First-principles data

DFT-r2SCAN predicts that Ca2BeN2 in I4/mmm has a frequency of the most intense infrared-active mode of 264 cm-1, an I_IR of the most intense line of 1881 km/mol per formula unit, a volume-normalized sum of all IR mode intensities of 61.34 km/mol per Å³, a strongest IR peak intensity normalized to the sum of all IR intensities of 42 % and a highest Γ-point phonon frequency without LO–TO splitting of 1228 cm-1.